First-principles data

crystal; space group; case; method; remark; defect formation energy [eV]
WVS4; -; neutral missing sulfur atom (next to 2 V and 1 W) in a sheet, pure-element reservoirs, 36-atom supercell; GGA-PBEsol; -; 2.22
InGaAs2; P1; neutral As vacancy (site 2 of 6), 24-atom cell, from the pure elements; PBE+D3(BJ); doubtful: it includes the strain energy of another functional's geometry; 2.36
Ge3N4; I-43d; neutral F interstitial, 28-atom cell, N-rich; SevenNet-l3i5 (machine-learned potential); -; 1.03
IrCuAl4; I422; neutral antisite copper on the iridium sublattice, pure-element reservoirs, 24-atom supercell; GGA-PBEsol; -; 1.60
InGaPSb; Pmm2; neutral interstitial lithium, pure-element reservoirs, 32-atom supercell; LAK; doubtful: it includes the strain energy of another functional's geometry; 0.32
Li16Nb2N8O; R-3; neutral nitrogen self-interstitial, pure-element reservoirs, 27-atom supercell; GGA-PBEsol; doubtful: it includes the strain energy of another functional's geometry; 1.91
ZrN; P63/mmc; neutral N vacancy, 36-atom cell, N-rich; LDA; -; 4.07
Bi3Te2S; P-3m1; neutral antisite sulfur on the bismuth sublattice (next to 3 S), pure-element reservoirs, 36-atom supercell; r2SCAN+D4; doubtful: it includes the strain energy of another functional's geometry; 1.65
Ga2AlP2As; P3m1; neutral antisite phosphorus on the aluminum sublattice, pure-element reservoirs, 24-atom supercell; LDA; doubtful: it includes the strain energy of another functional's geometry; 2.58
YAlO3; R32; neutral Al vacancy, 40-atom cell, from the pure elements; r2SCAN+D3(BJ)-ATM; doubtful: it includes the strain energy of another functional's geometry; 10.01
Ga5AlP3As3; Pm; neutral interstitial fluorine, pure-element reservoirs, 24-atom supercell; rSCAN; doubtful: it includes the strain energy of another functional's geometry; -2.03
Al7P6As; Cm; neutral missing phosphorus atom (site 4 of 6), pure-element reservoirs, 42-atom supercell; GGA-PBEsol; doubtful; 4.11
BaSrTiO4; I4mm; neutral missing oxygen atom (site 1 of 3), pure-element reservoirs, 35-atom supercell; MACE-MPA-0 (machine-learned potential); -; 4.86
ordered Sc0.5In0.5N; P3m1; neutral interstitial oxygen, pure-element reservoirs, 36-atom supercell; MACE-MPA-0 (machine-learned potential); -; 0.13
marcasite FeS2; Pnnm; neutral S vacancy, 24-atom cell, Fe-rich; GGA-PBEsol; -; 2.36
Na2Si2Se5; Cmcm; neutral missing silicon atom (site 2 of 2), pure-element reservoirs, 36-atom supercell; LAK; doubtful: it includes the strain energy of another functional's geometry; 4.05
BaSrRu2O6; Amm2; neutral missing oxygen atom (site 3 of 4), pure-element reservoirs, 30-atom supercell; GGA-PBEsol; -; 3.55
CaMgO4; P21/c; neutral antisite calcium on the magnesium sublattice, pure-element reservoirs, 24-atom supercell; GGA-PBEsol; -; -0.43
ordered SnS1.5Te0.5; P3m1; neutral antisite sulfur on the tin sublattice (next to 6 S), pure-element reservoirs, 24-atom supercell; r2SCAN+rVV10; doubtful: it includes the strain energy of another functional's geometry; 3.24
BiPd; P63/mmc; neutral interstitial hydrogen, Pd-rich case, periodic cell with 32 atoms; GGA-PBE; doubtful: it includes the strain energy of another functional's geometry; 0.90
InAlNSb; P3m1; neutral missing nitrogen atom, pure-element reservoirs, 36-atom supercell; PET-OMAD-S (machine-learned potential); -; 0.69
hcp Re; P63/mmc; neutral Re interstitial, 48-atom cell, from the pure elements; EAM (force field); -; 12.36
Ga4NP3; P-4m2; neutral antisite phosphorus on the nitrogen sublattice, pure-element reservoirs, 32-atom supercell; r2SCAN+D4; -; -0.69
HfCo2; Fd-3m; neutral interstitial nitrogen, Hf-rich case, periodic cell with 24 atoms; GGA-PBEsol; doubtful; -0.15
ZrSnS2Se2; Pm; neutral interstitial oxygen, pure-element reservoirs, 24-atom supercell; GGA-PBE; doubtful: it includes the strain energy of another functional's geometry; -1.74
TaWSSe3; P3m1; neutral antisite selenium on the sulfur sublattice, pure-element reservoirs, 24-atom supercell; r2SCAN+D3(BJ); -; 0.39
3R-AgGaO2; -; neutral antisite gallium on the silver sublattice, pure-element reservoirs, 28-atom supercell; GGA-PBEsol; -; -0.49
NbWS4; P-6m2; neutral S vacancy (next to 3 W), 24-atom cell, from the pure elements; MACE-MPA-0 (machine-learned potential); doubtful: it includes the strain energy of another functional's geometry; 2.98
TiCoGa5; P4/mmm; neutral antisite cobalt on the gallium sublattice (12-fold site), pure-element reservoirs, 28-atom supercell; GGA-PBEsol; doubtful: it includes the strain energy of another functional's geometry; -0.65
MgCuAs; P4/nmm; neutral arsenic self-interstitial, pure-element reservoirs, 24-atom supercell; GGA-PBE; -; 3.01
GaAl5As6; Pmm2; neutral missing aluminum atom (site 2 of 3), pure-element reservoirs, 24-atom supercell; PET-OMat-S (machine-learned potential); -; 3.81
Ga2AlAs3; P3m1; neutral missing arsenic atom (next to 4 Ga), pure-element reservoirs, 24-atom supercell; revPBE; doubtful: it includes the strain energy of another functional's geometry; 2.78